[DFT (r2SCAN)] P-doped a-Ti0.50(Si,Ge)0.50 contact on Si0.5Ge0.5 (wide sample 2, dopant on Ge site 7 in layer 1, coordination 3 Ti + 1 Ge + 2 Si): change in volume relative to the undoped structure = -1.47 Å3, residual energy (dopant removed) = 0.00022 eV, magnitude of the volume change remaining once the dopant is removed = 0.019 Å3